Calculated properties

Calculations on the Ti3ZnAl2 (101) surface (P4/mmm, #123) (10.8 Å film) with vdW-DF-cx yield a N(E) within ~0.2 eV of E_F of 1.059 states/eV per atom.